First-principles data

crystal	case	functional	remark	result
amorphous SiO2 with 4.1 OH per nm²	etch step (*O)3Si(OH) + H2O(g) → (*O)2Si(OH)2 + *OH (H2O breaking the Si-O back bond), at a site where one Si atom starts bonded to O at 1.59, O at 1.61, O at 1.64, O at 1.65 Å, 1.45 nm² cell	r²SCAN+rVV10	one patch of a glass that a learned potential made; one site of one small amorphous model; the surface is metastable, as it has a lower form	new Si–O bond length in the product 1.63 Å; new O–H bond length in the product 0.98 Å
NH2/NH-terminated amorphous Si3N4 (4.3 NH2/nm², 4.3 NH/nm²)	reaction NH2* + OctPO3H2 → C8H18O3P* + NH3 (OctPO3H2 = octylphosphonic acid), 2.33 nm² cell	r²SCAN+rVV10	its edge-sharing tetrahedra may be unusually reactive; one patch of a glass that a learned potential made; other bonds change too; the slab has a lower form	Si–O bond length of the newly formed bond in the product 1.72 Å
Si(100)-(2×1), with one H on each dimer atom	etch step (*Ge)2(*GeH)SiH + H2O2(g) → (*Ge)(*GeH)SiH(OH) + *Ge(OH) (H2O2 breaking the Si-Ge back bond; Ge in place of three of the site's Si neighbours), 1.18 nm² cell	r²SCAN+rVV10	-	new Si–O bond length in the product 1.68 Å; new Ge–O bond length in the product 1.91 Å
amorphous Al2O3 with 7.2 OH per nm²	reaction SiMe2(nBu)(NMe2) → SiMe2(nBu)* + NMe2* (SiMe2(nBu)(NMe2) = butyl(dimethylamino)dimethylsilane), 2.22 nm² cell	r²SCAN+rVV10	one patch of a glass that a learned potential made; the slab has a lower form	Si–O bond length of the newly formed bond in the product 1.79 Å; N–Al bond length of the newly formed bond in the product 1.82 Å